DFT results

- ThTe(110) (Pm-3m) covered by Ta(110) (Im-3m): r²SCAN+rVV10 work of separation 2.76 J/m², shortest distance across 2.92 Å, contact potential 2.33 eV